DFT results

[PBEsol] Pr3CuSi2 (Pnma), compare: elements (remark: 4f moments left out): largest moment on an atom in PBEsol = 0.00 μB